Simulation summary

1. InGaZnO$_{4}$ in a low-density amorphous state at 4.75 g/cm³, Ga atom (bonded to 4 O; 2.45 Å from the defect) at an O vacancy holding two H (charge +2; as one H on metal and a hydroxyl; the missing O was bonded to 2 In and 1 Ga; nearest metals Ga at 1.7 Å, In at 2.0 Å, In at 2.4 Å, Ga at 3.3 Å and Zn at 3.8 Å): r2SCAN (remark: not checked against measurements; a learned potential made the glass; without the cell's charged background, about 0.2 eV higher per unit of positive charge; with the core hole its sign may differ) initial-state gallium 1s core-electron binding energy minus its mean value in the film without defects 0.24 eV, Ga 1s binding energy shift without final-state effects, relative to the same atom in the absence of the defect 0.46 eV